GAM run on In2Ga2AlAs2Sb3 [Cm] finished: enthalpy of mixing ΔH_mix from the Cm end members Ga4AlAs2Sb3 and In4AlAs2Sb3 = 5.052 meV/atom